Relaxed structures from a DFT study of an O vacancy near the interface of amorphous Y2O3 on amorphous SiO2

They can include metastable forms and reference structures, such as a clean host or a free molecule. Learned potentials proposed many of the starting structures, and made any amorphous part.

A periodic cell (O129Si35Y40, charge +2), relaxed in HSE06:
204
Lattice="11 0 0 0 11 0 0 0 24.2653" pbc="T T T"
Y 6.748 3.324 0.002
Si 1.167 5.884 0.13
O 6.91 7.573 0.436
Si 4.282 0.93 0.466
O 10.715 5.265 0.482
Y 8.955 6.677 0.509
Y 7.296 9.677 0.491
O 10.439 2.297 0.605
O 1.165 7.41 0.729
O 5.758 0.493 0.898
O 2.384 5.165 0.92
O 8.717 0.294 0.963
Y 5.13 6.71 1.116
O 5.428 4.594 1.218
O 3.234 1.608 1.543
O 9.042 8.582 1.524
O 3.698 8.284 1.683
O 7.936 3.076 1.788
O 0.882 10.969 1.86
Y 3.715 3.752 2.143
Y 10.079 3.981 2.333
O 8.576 5.861 2.449
O 6.64 9.62 2.523
Y 7.106 1.081 2.676
Y 10.168 9.977 2.786
Y 2.043 7.031 2.855
O 5.498 2.685 3.13
Y 6.905 4.435 3.296
O 5.832 6.467 3.26
Y 7.57 7.802 3.254
Y 1.886 1.057 3.439
O 0.47 2.813 3.535
O 3.235 5.2 3.664
O 0.681 8.55 3.723
O 8.882 0.497 3.824
O 0.431 5.656 3.764
Y 4.806 9.434 3.822
O 6.078 0.368 4.522
O 8.692 3.717 4.542
O 3.318 7.918 4.498
O 9.021 8.816 4.487
O 3.283 10.76 4.512
O 2.933 2.537 4.87
Y 10.362 7.154 4.938
Y 9.972 1.945 5.097
Y 1.626 4.312 5.062
O 0.653 0.322 5.172
Y 5.04 2.162 5.223
Y 4.513 6.192 5.195
O 6.295 8.409 5.243
O 5.94 4.315 5.407
Y 1.863 9.335 5.431
Y 7.696 10.386 5.519
O 9.02 6.297 6.392
O 8.493 1.215 6.53
O 2.894 5.478 6.497
O 0.47 2.936 6.569
Y 7.827 4.521 6.644
O 0.616 7.777 6.601
Y 2.111 1.386 6.756
O 4.268 1.44 7.226
O 4.157 8.193 7.438
Y 6.387 8.035 7.491
O 2.046 10.334 7.509
O 6.472 10.39 7.519
O 6.69 5.94 8.013
Y 2.3 7.011 7.978
Y 9.96 6.724 8.334
O 8.921 8.907 8.428
Y 10.97 9.992 8.386
Y 4.32 10.232 8.42
Y 7.639 1.055 8.464
O 9.095 4.459 8.546
O 6.601 3.038 8.637
Y 10.917 3.208 8.678
O 0.842 5.309 8.756
Y 4.393 2.792 8.928
O 2.141 2.079 8.976
O 9.88 1.158 9.076
O 0.557 8.117 9.187
O 5.872 8.717 9.59
Y 7.241 4.871 9.811
O 4.7 1.099 10.166
O 8.661 6.809 10.306
O 2.776 6.995 10.312
Y 7.83 8.997 10.397
O 3.237 9.76 10.401
O 0.685 10.603 10.376
O 7.718 0.167 10.572
O 3.639 4.165 10.603
Y 1.664 5.179 10.711
Y 2.461 0.793 10.803
O 0.26 3.345 10.955
O 5.546 5.988 11.136
Y 1.325 8.579 11.118
Y 9.878 0.653 11.184
Y 4.568 8.029 11.164
O 0.047 6.459 11.522
O 5.902 3.519 11.609
Si 9.461 6.303 11.627
Si 4.769 4.675 11.674
O 8.874 4.768 11.67
O 9.807 9.354 11.702
Y 6.177 1.35 11.833
O 8.348 2.182 12.126
O 0.865 1.371 12.446
Si 0.545 2.931 12.5
O 6.532 9.106 12.495
Si 8.803 3.558 12.781
O 8.964 7.173 12.926
O 3.102 8.38 12.853
O 1.762 3.917 12.953
O 3.959 5.073 13.088
Si 9.659 8.64 13.139
O 4.462 1.171 13.292
O 10.274 3.343 13.422
O 0.184 8.387 13.679
O 7.815 4.179 13.868
Si 2.607 4.872 13.966
Si 7.072 9.544 13.951
O 8.716 9.6 14.028
O 1.627 6.157 14.242
O 6.503 0.057 14.319
Si 3.531 8.508 14.382
Si 4.883 0.355 14.588
O 4.219 9.905 14.75
O 4.534 7.279 14.816
Si 0.993 7.546 14.831
O 6.721 8.582 15.198
O 2.224 8.429 15.347
O 2.882 4.172 15.404
Si 7.616 4.609 15.379
O 6.856 6.008 15.482
Si 5.912 7.285 15.659
O 6.616 3.476 15.948
O 0.437 3.454 16.045
O 4.578 1.012 16.095
O 10.965 7.404 16.064
O 9.028 4.561 16.184
Si 1.924 3.695 16.619
Si 10.056 3.523 16.884
O 9.422 2.053 17.024
O 2.477 2.263 17.205
O 5.529 7.39 17.252
Si 3.98 1.753 17.369
Si 6.437 3.05 17.46
Si 10.501 7.747 17.564
O 8.966 8.254 17.591
O 6.995 1.545 17.755
O 4.862 3.015 17.816
O 1.825 4.804 17.807
O 6.777 9.611 17.928
Si 8.561 1.376 18.205
Si 5.53 8.634 18.24
O 4.099 9.425 18.202
O 9.01 10.851 18.328
O 10.463 3.934 18.409
O 7.23 4.056 18.45
O 10.712 6.429 18.425
O 0.292 8.9 18.378
Si 8.29 9.426 18.465
Si 0.526 5.094 18.764
O 4.13 0.887 18.936
Si 3.489 10.32 19.387
O 1.932 10.354 19.519
O 8.658 2.185 19.624
O 5.756 8.366 19.835
Si 7.602 3.388 19.894
Si 0.797 9.231 19.868
O 8.339 9.036 20.05
Si 5.167 1.497 20.322
O 6.172 2.722 20.336
O 0.966 5.232 20.302
O 6.081 0.16 20.501
O 1.272 7.889 20.651
O 10.776 10.024 20.828
O 8.019 4.526 20.918
O 3.281 6.296 20.948
Si 5.654 9.618 20.872
O 4.036 9.886 20.873
Si 1.679 6.387 21.185
O 3.964 1.91 21.268
O 5.873 5.965 21.577
Si 8.135 8.588 21.569
O 8.281 7.008 21.755
Si 7.412 5.636 21.936
Si 4.34 5.925 22.121
O 6.651 9.183 22.086
Si 10.562 10.121 22.436
O 4.116 4.349 22.48
Si 3.603 2.819 22.609
O 1.329 6.162 22.745
O 9.171 9.221 22.66
O 10.234 0.593 23.017
O 2.14 2.552 23.071
O 0.899 9.761 23.216
O 8.082 2.004 23.309
O 4.114 6.997 23.313
O 7.647 5.152 23.436
O 4.68 2.229 23.731
O 3.399 10.816 23.983
Y 2.686 8.704 24.083
Si 9.277 1.419 24.172
Y 1.21 0.971 24.259

A periodic cell (O129Si35Y40, charge +2), relaxed in HSE06:
204
Lattice="11 0 0 0 11 0 0 0 24.2653" pbc="T T T"
Y 1.169 1.022 0.036
Si 1.22 5.927 0.17
Y 9.015 6.7 0.49
Y 7.306 9.669 0.495
Si 4.258 0.936 0.608
O 10.39 2.328 0.615
O 10.786 5.297 0.559
O 6.926 7.561 0.578
O 1.203 7.471 0.721
O 8.696 0.308 1.038
O 5.696 0.355 0.967
O 2.485 5.299 0.973
Y 5.086 6.735 1.126
O 5.505 4.656 1.256
O 9.097 8.598 1.5
O 3.237 1.556 1.733
O 7.934 3.102 1.744
O 3.732 8.388 1.711
O 0.814 0.025 1.886
Y 3.759 3.738 2.096
Y 10.075 4.005 2.375
O 8.601 5.881 2.411
O 6.744 9.66 2.581
Y 7.106 1.093 2.662
Y 10.137 9.99 2.815
Y 2.056 7.029 2.854
O 5.529 2.699 3.092
Y 6.905 4.472 3.23
Y 7.585 7.783 3.191
O 5.816 6.512 3.259
Y 1.853 1.048 3.484
O 0.45 2.804 3.584
O 3.274 5.166 3.659
O 0.684 8.564 3.72
Y 4.772 9.422 3.725
O 0.472 5.668 3.768
O 8.844 0.513 3.941
O 8.799 3.814 4.392
O 6.024 0.366 4.49
O 3.325 7.894 4.488
O 9.011 8.793 4.477
O 3.255 10.714 4.489
O 2.942 2.513 4.877
Y 10.375 7.152 4.927
Y 9.953 2.004 5.125
Y 1.662 4.3 5.052
Y 5.077 2.203 5.187
Y 4.537 6.186 5.192
O 6.303 8.422 5.23
O 0.616 0.31 5.275
O 6.004 4.325 5.358
Y 1.882 9.31 5.43
Y 7.583 10.294 5.434
O 9.054 6.281 6.388
Y 7.947 4.41 6.512
O 2.944 5.419 6.51
O 8.214 2.021 6.559
O 0.493 2.945 6.556
O 0.653 7.748 6.598
Y 2.144 1.377 6.748
O 4.332 1.498 7.162
O 4.24 8.085 7.387
Y 6.442 7.905 7.462
O 2.162 10.303 7.505
O 6.631 10.384 7.484
O 6.655 5.775 7.962
Y 2.366 6.966 7.972
Y 10.027 6.687 8.307
Y 7.697 1.113 8.427
O 9.019 8.841 8.4
Y 0.065 9.934 8.356
Y 4.39 10.187 8.382
O 9.093 4.406 8.531
Y 10.942 3.179 8.648
O 0.875 5.263 8.748
O 9.934 1.072 8.948
O 2.16 2.121 8.936
Y 4.324 2.797 8.876
O 0.63 8.056 9.169
O 6.556 2.818 9.399
O 5.942 8.606 9.527
Y 7.303 4.883 9.798
O 4.653 0.97 9.897
O 8.738 6.783 10.278
O 2.832 6.899 10.29
Y 7.897 8.976 10.317
O 3.293 9.629 10.323
O 0.745 10.559 10.351
O 7.808 0.136 10.501
O 3.686 4.04 10.726
Y 1.71 5.113 10.692
Y 2.6 0.692 10.819
O 0.283 3.305 10.945
Y 9.944 0.631 11.124
Y 4.625 7.958 11.141
Y 1.37 8.525 11.091
O 5.579 5.856 11.171
Y 6.22 1.484 11.469
Si 9.503 6.289 11.629
O 0.1 6.415 11.565
O 8.897 4.766 11.692
O 9.861 9.338 11.679
Si 4.768 4.612 11.825
O 8.365 2.205 12.076
O 5.763 3.448 12.229
O 0.908 1.33 12.433
O 6.464 8.967 12.388
O 4.175 0.833 12.532
Si 0.557 2.878 12.486
Si 8.818 3.548 12.801
O 3.043 8.354 12.817
O 8.938 7.186 12.88
O 1.738 3.901 13.014
O 3.859 5.219 13.137
Si 9.6 8.66 13.117
O 10.293 3.268 13.409
O 0.06 8.368 13.788
Si 6.946 9.621 13.775
O 6.277 0.157 13.865
O 8.59 9.671 13.883
Si 4.634 0.408 13.983
O 7.971 4.239 13.963
Si 2.53 4.927 13.971
Si 3.423 8.599 14.346
O 1.557 6.129 14.448
O 4.017 10.076 14.619
O 4.452 7.441 14.866
Si 0.9 7.577 14.936
O 4.215 1.607 15.045
O 6.57 8.852 15.15
O 6.797 6.241 15.305
O 2.134 8.507 15.33
Si 7.492 4.803 15.359
O 2.841 4.081 15.45
Si 5.863 7.501 15.648
O 6.403 3.725 15.855
O 0.135 3.853 15.957
Si 3.584 2.528 16.136
O 10.933 7.417 16.206
O 8.747 4.82 16.401
Si 1.571 3.833 16.625
O 2.136 2.317 16.833
O 9.264 2.231 16.895
Si 9.812 3.734 16.91
O 4.54 2.938 17.331
Si 6.15 3.074 17.287
O 5.567 7.545 17.256
O 6.83 1.613 17.478
Si 10.42 7.809 17.681
O 8.909 8.373 17.662
O 1.667 4.89 17.827
Si 8.369 1.484 18.021
O 6.72 9.761 17.992
O 8.931 0 18.199
Si 5.509 8.742 18.322
O 6.729 4.047 18.437
O 10.355 3.97 18.43
O 4.05 9.443 18.362
O 0.27 8.919 18.477
Si 8.238 9.582 18.502
O 10.544 6.478 18.555
Si 0.379 5.149 18.845
O 4.123 0.813 19.432
O 8.396 2.277 19.44
Si 3.496 10.329 19.608
O 1.928 10.32 19.71
Si 7.287 3.394 19.826
O 5.835 8.427 19.893
Si 0.791 9.218 19.971
O 8.334 9.269 20.104
O 5.988 2.672 20.445
O 0.903 5.216 20.35
Si 5.034 1.407 20.646
O 1.242 7.846 20.726
O 7.854 4.533 20.786
O 10.74 9.995 20.91
O 6.031 0.143 20.984
O 3.257 6.204 20.989
Si 5.631 9.561 21.061
O 4.005 9.672 21.068
Si 1.662 6.351 21.233
O 8.327 7.018 21.517
O 5.862 6.065 21.59
Si 8.154 8.607 21.552
O 3.936 1.921 21.689
Si 7.418 5.696 21.824
Si 4.35 5.98 22.166
O 6.679 9.037 22.207
Si 10.537 10.106 22.509
O 4.23 4.429 22.677
O 9.175 9.152 22.721
O 1.332 6.112 22.786
Si 3.619 2.939 22.907
O 10.179 0.579 23.076
O 7.742 5.246 23.326
O 4.109 7.1 23.311
O 0.89 9.796 23.276
O 8.009 1.96 23.361
O 2.159 2.79 23.444
O 3.329 10.939 24.023
O 4.675 2.37 24.076
Y 2.706 8.797 24.086
Si 9.228 1.425 24.222
Y 6.799 3.453 24.219

A periodic cell (O129Si35Y40, charge +1, net moment 1 μB), relaxed in HSE06:
204
Lattice="11 0 0 0 11 0 0 0 24.2653" pbc="T T T"
Y 1.21 0.971 0.021
Si 1.258 5.879 0.163
Y 9.049 6.656 0.546
Y 7.337 9.608 0.498
Si 4.306 0.901 0.605
O 10.431 2.272 0.605
O 10.825 5.246 0.569
O 6.972 7.494 0.604
O 1.234 7.426 0.705
O 5.755 0.333 0.94
O 8.718 0.259 0.99
O 2.52 5.253 0.974
Y 5.129 6.698 1.166
O 5.541 4.617 1.281
O 9.123 8.562 1.525
O 3.296 1.512 1.742
O 3.752 8.338 1.71
O 7.981 3.083 1.774
O 0.876 10.981 1.873
Y 3.795 3.701 2.114
Y 10.116 3.959 2.368
O 8.657 5.847 2.486
Y 7.14 1.055 2.65
O 6.728 9.602 2.556
Y 10.191 9.958 2.81
Y 2.091 7.006 2.854
O 5.559 2.664 3.118
Y 6.946 4.425 3.291
O 5.865 6.457 3.301
Y 7.608 7.774 3.251
Y 1.898 1.014 3.48
O 0.497 2.78 3.559
O 3.298 5.143 3.666
O 0.723 8.527 3.724
O 8.906 0.491 3.834
O 0.496 5.63 3.761
Y 4.832 9.411 3.794
O 6.087 0.339 4.49
O 8.763 3.727 4.516
O 3.355 7.869 4.493
O 9.058 8.8 4.496
O 3.299 10.708 4.541
O 2.958 2.496 4.879
Y 10.394 7.117 4.914
Y 9.992 1.936 5.107
Y 1.677 4.28 5.06
O 0.649 0.279 5.225
Y 5.074 2.133 5.201
Y 4.551 6.149 5.204
O 6.33 8.416 5.233
O 5.989 4.273 5.407
Y 1.907 9.28 5.452
Y 7.705 10.378 5.497
O 9.057 6.272 6.374
O 8.394 1.338 6.478
O 2.958 5.402 6.527
O 0.494 2.924 6.561
Y 7.885 4.488 6.623
O 0.667 7.687 6.582
Y 2.129 1.359 6.754
O 4.292 1.426 7.181
O 4.171 8.157 7.389
Y 6.388 8.012 7.452
O 2.086 10.306 7.511
O 6.518 10.375 7.498
O 6.715 5.917 7.971
Y 2.338 6.971 7.977
Y 9.999 6.725 8.311
Y 7.636 1.073 8.43
O 8.976 8.905 8.388
Y 0.02 10.016 8.401
Y 4.349 10.237 8.398
O 9.117 4.442 8.538
O 6.599 3.033 8.728
Y 10.957 3.202 8.668
Y 4.362 2.817 8.844
O 0.857 5.301 8.751
O 9.907 1.135 9.024
O 2.159 2.083 8.953
O 0.589 8.12 9.167
O 5.885 8.694 9.539
Y 7.258 4.886 9.794
O 4.761 1.07 9.977
O 8.674 6.812 10.281
O 2.784 6.98 10.293
Y 7.853 9.001 10.314
O 3.279 9.735 10.363
O 0.742 10.62 10.392
O 7.747 0.17 10.525
O 3.623 4.139 10.57
Y 1.658 5.185 10.717
Y 2.593 0.772 10.87
O 0.223 3.367 10.943
O 5.543 5.961 11.055
Y 4.593 8.021 11.143
Y 1.347 8.583 11.099
Y 9.921 0.687 11.152
O 0.033 6.481 11.522
Si 4.728 4.691 11.646
Si 9.446 6.338 11.634
O 9.803 9.391 11.635
Y 6.2 1.368 11.659
O 5.829 3.519 11.737
O 8.818 4.825 11.746
O 8.336 2.231 12.06
O 0.876 1.408 12.433
O 6.468 8.991 12.384
Si 0.523 2.959 12.489
O 4.17 0.9 12.679
Si 8.762 3.571 12.815
O 3.072 8.386 12.817
O 1.71 3.988 12.94
O 8.936 7.25 12.898
O 3.852 5.231 12.98
Si 9.596 8.731 13.089
O 10.246 3.331 13.415
O 0.085 8.524 13.718
Si 6.954 9.611 13.787
O 6.302 0.152 13.874
Si 2.523 5.028 13.902
O 8.593 9.727 13.878
O 7.808 4.101 13.977
Si 4.651 0.407 14.12
O 1.509 6.293 14.139
Si 3.467 8.559 14.352
O 4.109 10 14.648
Si 0.905 7.647 14.831
O 4.49 7.383 14.855
O 6.61 8.793 15.137
O 4.353 1.483 15.284
O 6.872 6.194 15.32
O 2.163 8.505 15.318
O 2.825 4.435 15.363
Si 7.472 4.706 15.414
Si 5.906 7.434 15.64
O 6.315 3.747 15.981
O 0.295 3.872 15.956
O 10.928 7.476 16.101
O 8.806 4.653 16.345
Si 1.823 3.862 16.503
Si 3.674 1.587 16.773
O 2.222 2.322 16.763
O 9.486 2.132 16.899
Si 9.977 3.666 16.87
O 5.627 7.486 17.252
O 7.005 1.581 17.419
Si 6.155 2.974 17.366
O 4.611 2.633 17.607
Si 10.51 7.783 17.628
O 8.979 8.301 17.701
O 1.83 4.806 17.832
Si 8.521 1.441 17.995
O 6.78 9.694 18.018
O 9.012 10.929 18.206
Si 5.581 8.657 18.344
O 10.434 3.961 18.409
O 0.346 8.901 18.447
O 4.104 9.317 18.414
O 6.761 3.945 18.52
O 10.74 6.444 18.452
Si 8.306 9.524 18.518
Si 0.527 5.085 18.78
O 8.523 2.217 19.429
O 4.242 0.66 19.523
Si 3.571 10.197 19.67
O 2.004 10.25 19.757
Si 7.39 3.289 19.863
O 5.918 8.341 19.916
Si 0.841 9.161 19.956
O 8.386 9.217 20.127
O 0.977 5.171 20.321
O 6.145 2.512 20.534
Si 5.131 1.301 20.728
O 1.277 7.792 20.722
O 7.931 4.433 20.838
O 10.788 9.943 20.892
O 3.318 6.183 21.006
O 6.076 0.019 21.137
Si 5.694 9.433 21.119
O 4.065 9.515 21.123
Si 1.713 6.295 21.221
O 8.41 6.929 21.498
O 5.931 5.995 21.608
Si 8.232 8.516 21.558
O 3.997 1.883 21.697
Si 7.49 5.621 21.839
Si 4.412 5.94 22.177
O 6.757 8.896 22.244
Si 10.59 10.053 22.492
O 4.269 4.391 22.684
O 9.253 9.072 22.721
O 1.377 6.051 22.779
Si 3.664 2.901 22.909
O 10.216 0.527 23.049
O 8.065 1.965 23.349
O 4.18 7.055 23.329
O 0.947 9.765 23.263
O 2.201 2.741 23.437
O 7.801 5.209 23.357
O 3.378 10.899 24.024
O 4.715 2.343 24.085
Y 2.757 8.748 24.08
Si 9.27 1.38 24.194
Y 6.842 3.425 24.242

A periodic cell (O129Si35Y40), relaxed in HSE06:
204
Lattice="11 0 0 0 11 0 0 0 24.2653" pbc="T T T"
Y 1.193 0.971 0.008
Si 1.243 5.958 0.133
Y 9.043 6.703 0.425
O 10.393 2.304 0.544
O 10.792 5.319 0.482
Y 7.288 9.66 0.482
Si 4.259 0.917 0.628
O 6.95 7.562 0.65
O 1.273 7.482 0.711
O 5.67 0.302 1.047
O 8.705 0.283 0.989
O 2.414 5.234 0.995
O 5.513 4.586 1.226
Y 5.122 6.691 1.15
O 9.136 8.593 1.451
O 3.275 1.601 1.75
O 7.932 3.073 1.694
O 3.828 8.381 1.7
O 0.78 0.093 1.907
Y 3.741 3.759 2.072
Y 10.067 3.981 2.271
O 8.626 5.839 2.332
O 6.831 9.663 2.609
Y 7.126 1.096 2.651
Y 2.074 7.081 2.815
Y 10.144 9.991 2.782
O 5.54 2.686 3.11
Y 7.631 7.74 3.134
Y 6.921 4.431 3.208
O 5.882 6.453 3.283
Y 1.857 1.084 3.476
O 0.454 2.854 3.555
O 3.297 5.192 3.643
Y 4.787 9.435 3.649
O 0.724 8.625 3.729
O 0.508 5.743 3.78
O 8.865 0.513 3.945
O 8.79 3.81 4.349
O 9.024 8.765 4.447
O 3.29 10.744 4.433
O 6.045 0.372 4.484
O 3.364 7.923 4.467
O 2.933 2.542 4.899
Y 1.658 4.343 5.03
Y 10.435 7.203 4.963
Y 9.952 2.048 5.103
Y 5.064 2.189 5.184
Y 4.557 6.19 5.162
O 6.292 8.409 5.229
O 0.649 0.365 5.287
O 6 4.309 5.377
Y 1.947 9.356 5.436
Y 7.583 10.252 5.391
O 9.162 6.235 6.397
O 0.472 3.006 6.543
Y 7.939 4.442 6.522
O 2.932 5.471 6.496
O 8.268 2.127 6.588
O 0.676 7.87 6.622
Y 2.104 1.436 6.765
O 4.302 1.493 7.19
O 4.159 8.186 7.398
O 6.628 10.428 7.448
Y 6.35 7.986 7.463
O 2.141 10.369 7.528
O 6.669 5.874 7.947
Y 2.32 7.001 7.971
Y 7.651 1.173 8.406
Y 9.96 6.709 8.369
O 8.981 8.865 8.397
Y 0.046 9.96 8.36
Y 4.322 10.265 8.42
Y 10.89 3.225 8.637
O 9.053 4.466 8.592
O 0.828 5.308 8.733
O 9.894 1.106 8.936
Y 4.286 2.833 8.886
O 2.102 2.157 8.957
O 0.579 8.095 9.195
O 6.503 2.895 9.286
O 5.859 8.716 9.518
Y 7.234 4.925 9.812
O 4.599 1.039 9.973
O 8.616 6.836 10.328
O 2.772 6.957 10.271
Y 7.829 9.057 10.296
O 3.237 9.705 10.377
O 0.703 10.606 10.376
O 7.727 0.222 10.48
O 3.615 4.118 10.642
Y 1.636 5.172 10.7
Y 2.543 0.763 10.888
O 0.146 3.371 10.926
Y 9.885 0.711 11.104
O 5.51 5.932 11.099
Y 4.575 8.006 11.141
Y 1.329 8.57 11.113
O 10.986 6.461 11.511
Y 6.151 1.506 11.56
O 9.727 9.439 11.632
Si 9.398 6.354 11.676
Si 4.676 4.7 11.756
O 8.734 4.86 11.833
O 8.293 2.258 12.095
O 5.706 3.541 12.107
O 0.812 1.42 12.414
O 6.43 9.02 12.383
Si 0.458 2.971 12.473
O 4.108 0.953 12.666
O 3.039 8.286 12.801
Si 8.706 3.583 12.885
O 1.648 4.003 12.918
O 8.923 7.289 12.933
O 3.735 5.328 12.999
Si 9.54 8.79 13.093
O 10.213 3.346 13.43
O 0.052 8.603 13.683
Si 6.887 9.66 13.793
O 6.237 0.203 13.88
Si 2.413 5.064 13.899
O 8.533 9.771 13.889
Si 4.58 0.416 14.091
O 7.82 4.074 14.118
O 1.395 6.322 14.114
Si 3.442 8.518 14.33
O 4.098 9.956 14.509
Si 0.852 7.701 14.794
O 4.445 7.38 14.927
O 6.545 8.841 15.146
O 4.123 1.331 15.345
O 6.831 6.253 15.303
O 2.125 8.536 15.277
O 2.694 4.468 15.361
Si 7.395 4.764 15.495
Si 5.872 7.481 15.696
O 0.149 4.018 16.005
O 6.202 3.867 16.084
O 10.899 7.535 16.068
Si 1.688 3.911 16.503
O 8.672 4.776 16.502
O 2.001 2.338 16.694
Si 3.432 1.579 16.8
O 9.368 2.253 16.919
Si 9.862 3.783 16.958
O 5.66 7.519 17.318
O 6.874 1.635 17.381
Si 5.966 2.998 17.403
O 4.403 2.68 17.503
Si 10.56 7.882 17.607
O 9.038 8.41 17.641
O 4.164 9.559 17.821
O 1.775 4.802 17.863
Si 8.392 1.506 17.966
O 8.962 0.017 18.144
O 6.79 9.718 18.05
Si 5.495 8.796 18.311
O 10.757 6.537 18.426
O 0.46 8.991 18.365
Si 3.45 10.879 18.44
O 10.361 4.05 18.488
Si 8.321 9.585 18.478
O 6.447 3.857 18.69
Si 0.488 5.163 18.809
O 4.528 0.695 19.338
O 8.38 2.234 19.418
O 2.303 10.336 19.463
Si 1.101 9.312 19.825
O 5.464 8.588 19.919
Si 7.217 3.217 19.966
O 8.443 9.229 20.056
O 0.934 5.301 20.34
O 1.459 7.919 20.605
Si 5.011 1.203 20.78
O 6.138 2.357 20.796
O 0.064 10.107 20.796
O 7.821 4.396 20.863
O 3.325 6.124 21.01
Si 1.749 6.415 21.192
O 8.409 6.913 21.393
Si 5.422 9.296 21.404
O 5.679 10.905 21.44
O 3.741 1.835 21.538
Si 8.273 8.518 21.471
O 5.902 6.069 21.585
Si 7.449 5.656 21.798
Si 4.405 5.836 22.179
O 4.128 8.939 22.184
O 6.855 8.88 22.186
Si 10.69 10.084 22.38
O 4.371 4.234 22.526
O 9.41 9.03 22.537
O 1.355 6.224 22.75
Si 3.627 2.821 22.82
O 10.206 0.513 23.008
O 0.987 9.806 23.247
O 8.03 1.927 23.312
O 7.755 5.266 23.328
O 2.2 2.767 23.463
O 4.104 6.691 23.488
Y 2.856 8.764 23.922
O 4.722 2.229 23.95
Si 9.254 1.373 24.148
Y 6.795 3.423 24.132
O 3.276 10.938 24.116
